First-principles data

An O atom (bonded to 2 In and 2 Zn at 2.01 to 2.19 Å) in amorphous In-Zn mixed oxide with a molar In-to-Zn ratio of 1:1 (defect-free, quenched sample 3) was studied in r²SCAN with semicore states (remark: such values missed their lab check; a learned potential made the glass), where its quadrupole coupling C_Q of ¹⁷O equals -0.67 MHz.